DFT-HSE06 gives the (100) surface of Ga3NP2 in #119 (thickness t = 3.6 Å) an electron affinity of 3.6 eV.